Calculated properties

According to MACE-MPA-0 (machine-learned potential), Hf3Fe [P4/mmm] has a wavenumber of the lowest-lying optical phonon at the Brillouin zone centre (negative if imaginary) of 68.56 cm-1.
According to HSE12, La₄BiAs₂Te [P2/m, no. 10] has a wavenumber of the lowest-lying optical phonon at the Brillouin zone centre (negative if imaginary) of 65.18 cm-1.
At the PET-OMat-S (machine-learned potential) level, BaLaPd₂As₂ [P3̄m1, no. 164] shows a wavenumber of the lowest-lying optical phonon at the Brillouin zone centre (negative if imaginary) of 62.43 cm-1.
According to rVV10, C5H7N11O6 [P-1] has a wavenumber of the lowest-lying optical phonon at the Brillouin zone centre (negative if imaginary) of 35.71 cm-1.
According to rVV10, C11H6ClO3P [P-1] (at 4.5 GPa) has a wavenumber of the lowest-lying optical phonon at the Brillouin zone centre (negative if imaginary) of 57.80 cm-1.
According to PET-OMat-S (machine-learned potential), Li3NbS2Se2 [Cmm2] has a wavenumber of the lowest-lying optical phonon at the Brillouin zone centre (negative if imaginary) of 61.99 cm-1.
According to EAM (force field), Fe₃Pt₂Co₃ [P4̄m2, no. 115] has a wavenumber of the lowest-lying optical phonon at the Brillouin zone centre (negative if imaginary) of 92.05 cm-1.
According to SevenNet-l3i5 (machine-learned potential), NdIrInGa4 [P4/mmm] has a wavenumber of the lowest-lying optical phonon at the Brillouin zone centre (negative if imaginary) of 49.85 cm-1.
According to SevenNet-0 (machine-learned potential), La₂Pd₄Ga₃Si [P4̄m2, no. 115] has a wavenumber of the lowest-lying optical phonon at the Brillouin zone centre (negative if imaginary) of 21.26 cm-1.
According to PET-OMat-S (machine-learned potential), HfSiSe [P4/nmm, no. 129] has a wavenumber of the lowest-lying optical phonon at the Brillouin zone centre (negative if imaginary) of 88.45 cm-1.
At the PET-MAD-S 1.6+D3(BJ) (machine-learned potential) level, ScGaCl₆ [C2, no. 5] shows a wavenumber of the lowest-lying optical phonon at the Brillouin zone centre (negative if imaginary) of 90.09 cm-1.
According to CHGNet 0.3.0 (machine-learned potential), ZrB₁₂ [Fm3̄m, no. 225] (-1.2% biaxial strain in the (111) plane) has a wavenumber of the lowest-lying optical phonon at the Brillouin zone centre (negative if imaginary) of -54.49 cm-1.
At the DFT (PBEsol) level, ordered Na₀.₇₅Li₀.₂₅AlC [P6̄m2, no. 187] shows a wavenumber of the lowest-lying optical phonon at the Brillouin zone centre (negative if imaginary) of -176.4 cm-1.
At the PET-OMat-S (machine-learned potential) level, CuPd₆Sb₂ [P6̄2m, no. 189] shows a wavenumber of the lowest-lying optical phonon at the Brillouin zone centre (negative if imaginary) of 62.37 cm-1.
At the EAM (force field) level, W₅Ag₃ [C2/m, no. 12] shows a wavenumber of the lowest-lying optical phonon at the Brillouin zone centre (negative if imaginary) of 91.02 cm-1.
According to r2SCAN meta-GGA, cubic TiLaO3 [Pm-3m] has a wavenumber of the lowest-lying optical phonon at the Brillouin zone centre (negative if imaginary) of 73.01 cm-1.
At the DFT (PBEsol) level, Hf₆CN₂ [P3̄1m, no. 162] shows a wavenumber of the lowest-lying optical phonon at the Brillouin zone centre (negative if imaginary) of 110.5 cm-1.
At the MACE-MPA-0 (machine-learned potential) level, ordered MgTe₀.₂Se₀.₈ [Immm, no. 71] shows a wavenumber of the lowest-lying optical phonon at the Brillouin zone centre (negative if imaginary) of 55.73 cm-1.
At the HSE06 hybrid DFT level, CaNiGa₆ [P4/mmm, no. 123] shows a wavenumber of the lowest-lying optical phonon at the Brillouin zone centre (negative if imaginary) of 58.82 cm-1.
At the MACE-MPA-0 (machine-learned potential) level, LiSc₂Ni [P4/mmm, no. 123] shows a wavenumber of the lowest-lying optical phonon at the Brillouin zone centre (negative if imaginary) of 100.6 cm-1.
At the MACE-MPA-0 (machine-learned potential) level, Y₅SiSe₄ [I4/m, no. 87] shows a wavenumber of the lowest-lying optical phonon at the Brillouin zone centre (negative if imaginary) of 75.02 cm-1.
At the HSE06 hybrid DFT level, TaCu₂Al₅ [I4/mmm, no. 139] shows a wavenumber of the lowest-lying optical phonon at the Brillouin zone centre (negative if imaginary) of 106.0 cm-1.
At the HSE06 hybrid DFT level, Sr₂AgAuBi₂ [P4̄m2, no. 115] shows a wavenumber of the lowest-lying optical phonon at the Brillouin zone centre (negative if imaginary) of 41.12 cm-1.
According to DFT-LDA, Al₂PN [Amm2, no. 38] (remark: doubtful: it relaxed to a cell whose proportions differ from the given one's by over 8%) has a wavenumber of the lowest-lying optical phonon at the Brillouin zone centre (negative if imaginary) of -227.1 cm-1.